First-principles data

Compound & Symmetry & System & Functional & Result \\
\hline
Pt$_2$CoFe & P4/mmm & - & DFT-PBEsol & phonon-limited resistivity at 300 K along the best direction 4.00 μΩ cm; mean spin polarisation of a current that phonons alone scatter 87 %; size of the mean spin polarisation of a current that phonons alone scatter 87 %; largest spin polarisation along any direction of a current that phonons alone scatter 89 % \\
NiCuAl3Ge & R3m & spin-orbit: if heavy & DFT (r2SCAN) & phonon-limited resistivity at 300 K along the best direction 6.77 μΩ cm; ratio of the highest to the lowest resistivity by direction 1.17; phonon-limited resistivity at 77 K by Ziman's formula in r2SCAN, with any correction for spin-orbit coupling 0.82 μΩ cm; rise of the phonon-limited resistivity with temperature at 300 K in r2SCAN, with any correction for spin-orbit coupling 0.388 % per K; Drude lifetime of the electrons at 300 K in r2SCAN, with any correction for spin-orbit coupling 13.9 fs; plasma energy in r2SCAN, with any correction for spin-orbit coupling 7.04 eV \\
PtPdSi & P$\bar{6}$2m & - & DFT-PBEsol & phonon-limited resistivity at 300 K along the best direction 16.83 μΩ cm; ratio of the highest to the lowest resistivity by direction 1.41; phonon-limited resistivity at 77 K by Ziman's formula 4.02 μΩ cm; rise of the phonon-limited resistivity with temperature at 300 K 0.357 % per K; Drude lifetime of the electrons at 300 K 17.1 fs; plasma energy in PBEsol 3.71 eV \\
Y$_3$Ge$_2$C$_{12}$ & P$\bar{3}$m1 & spin-orbit: if heavy & DFT (r2SCAN) & phonon-limited resistivity at 300 K along the best direction 15.70 μΩ cm; ratio of the highest to the lowest resistivity by direction 2.13; phonon-limited resistivity at 77 K by Ziman's formula in r2SCAN, with any correction for spin-orbit coupling 2.71 μΩ cm; rise of the phonon-limited resistivity with temperature at 300 K in r2SCAN, with any correction for spin-orbit coupling 0.434 % per K; Drude lifetime of the electrons at 300 K in r2SCAN, with any correction for spin-orbit coupling 30.8 fs; plasma energy in r2SCAN, with any correction for spin-orbit coupling 2.89 eV \\
Al$_8$Ag$_4$CaSi & P4mm & - & DFT (r2SCAN) & phonon-limited resistivity at 300 K along the best direction 12.52 μΩ cm \\
InTi$_2$C MAX phase & - & - & DFT-PBEsol & phonon-limited resistivity at 300 K along the best direction 8.35 μΩ cm; ratio of the highest to the lowest resistivity by direction 4.71; phonon-limited resistivity at 77 K by Ziman's formula 1.01 μΩ cm; rise of the phonon-limited resistivity with temperature at 300 K 0.430 % per K; Drude lifetime of the electrons at 300 K 34.4 fs; plasma energy in PBEsol 3.55 eV \\
ε1-copper germanide & - & - & DFT-PBEsol & phonon-limited resistivity at 300 K along the best direction 6.06 μΩ cm; ratio of the highest to the lowest resistivity by direction 1.54; phonon-limited resistivity at 77 K by Ziman's formula 1.23 μΩ cm; rise of the phonon-limited resistivity with temperature at 300 K 0.357 % per K; Drude lifetime of the electrons at 300 K 13.8 fs; plasma energy in PBEsol 6.94 eV \\
BaC$_7$ & Cmmm & spin-orbit: if heavy & DFT (r2SCAN) & phonon-limited resistivity at 300 K along the best direction 12.43 μΩ cm; ratio of the highest to the lowest resistivity by direction 4.98; phonon-limited resistivity at 77 K by Ziman's formula in r2SCAN, with any correction for spin-orbit coupling 2.92 μΩ cm; rise of the phonon-limited resistivity with temperature at 300 K in r2SCAN, with any correction for spin-orbit coupling 0.429 % per K; Drude lifetime of the electrons at 300 K in r2SCAN, with any correction for spin-orbit coupling 11.9 fs; plasma energy in r2SCAN, with any correction for spin-orbit coupling 4.91 eV \\
Co$_2$Ca & Fd$\bar{3}$m & - & DFT-PBEsol & phonon-limited resistivity at 300 K along the best direction 36.17 μΩ cm; mean spin polarisation of a current that phonons alone scatter 72 %; size of the mean spin polarisation of a current that phonons alone scatter 72 %; largest spin polarisation along any direction of a current that phonons alone scatter 72 % \\
PtLi$_4$ & I4/m & - & DFT (r2SCAN) & phonon-limited resistivity at 300 K along the best direction 12.06 μΩ cm; ratio of the highest to the lowest resistivity by direction 1.17; phonon-limited resistivity at 77 K by Ziman's formula in r2SCAN 1.68 μΩ cm; rise of the phonon-limited resistivity with temperature at 300 K in r2SCAN 0.393 % per K; Drude lifetime of the electrons at 300 K in r2SCAN 15.9 fs; plasma energy in r2SCAN 4.93 eV \\
SnTi$_2$Hf$_3$B$_8$ & P$\bar{6}$m2 & - & DFT-PBEsol & phonon-limited resistivity at 300 K along the best direction 8.26 μΩ cm; ratio of the highest to the lowest resistivity by direction 2.11; phonon-limited resistivity at 77 K by Ziman's formula 1.05 μΩ cm; rise of the phonon-limited resistivity with temperature at 300 K 0.447 % per K; Drude lifetime of the electrons at 300 K 35.2 fs; plasma energy in PBEsol 3.73 eV \\
AgCa$_2$N & P$\bar{1}$ & - & DFT-PBEsol & phonon-limited resistivity at 300 K along the best direction 17.15 μΩ cm; ratio of the highest to the lowest resistivity by direction 16.79; phonon-limited resistivity at 77 K by Ziman's formula 5.72 μΩ cm; rise of the phonon-limited resistivity with temperature at 300 K 0.365 % per K; Drude lifetime of the electrons at 300 K 29.0 fs; plasma energy in PBEsol 2.30 eV \\
Ga$_2$NiLa & Cmcm & - & DFT (r2SCAN) & phonon-limited resistivity at 300 K along the best direction 21.81 μΩ cm \\
Ti$_2$SiN & P6$_3$/mmc & - & DFT (r2SCAN) & phonon-limited resistivity at 300 K along the best direction 9.62 μΩ cm \\
Y$_2$N & R$\bar{3}$m & - & DFT (r2SCAN) & phonon-limited resistivity at 300 K along the best direction 34.97 μΩ cm \\
Ni8Cu & I4/mmm & - & DFT-PBEsol & phonon-limited resistivity at 300 K along the best direction 2.21 μΩ cm; mean spin polarisation of a current that phonons alone scatter 92 %; size of the mean spin polarisation of a current that phonons alone scatter 92 %; largest spin polarisation along any direction of a current that phonons alone scatter 92 % \\
MnPd8 & I4/mmm & - & DFT-PBEsol & phonon-limited resistivity at 300 K along the best direction 8.92 μΩ cm; mean spin polarisation of a current that phonons alone scatter 41 %; size of the mean spin polarisation of a current that phonons alone scatter 41 %; largest spin polarisation along any direction of a current that phonons alone scatter 42 % \\
MnCo & Pm-3m & - & DFT-PBEsol & phonon-limited resistivity at 300 K along the best direction 7.52 μΩ cm; mean spin polarisation of a current that phonons alone scatter 1 %; size of the mean spin polarisation of a current that phonons alone scatter 1 %; largest spin polarisation along any direction of a current that phonons alone scatter 1 % \\
L10 manganese aluminum & - & - & DFT-PBEsol & phonon-limited resistivity at 300 K along the best direction 13.68 μΩ cm; size of the mean spin polarisation of a current that phonons alone scatter 0.00 %; largest spin polarisation along any direction of a current that phonons alone scatter 0.00 % \\
CuZrSiAs & P4/nmm & spin-orbit: if heavy & DFT (r2SCAN) & phonon-limited resistivity at 300 K along the best direction 13.66 μΩ cm; ratio of the highest to the lowest resistivity by direction 3.27; phonon-limited resistivity at 77 K by Ziman's formula in r2SCAN, with any correction for spin-orbit coupling 1.61 μΩ cm; rise of the phonon-limited resistivity with temperature at 300 K in r2SCAN, with any correction for spin-orbit coupling 0.402 % per K; Drude lifetime of the electrons at 300 K in r2SCAN, with any correction for spin-orbit coupling 24.8 fs; plasma energy in r2SCAN, with any correction for spin-orbit coupling 3.34 eV \\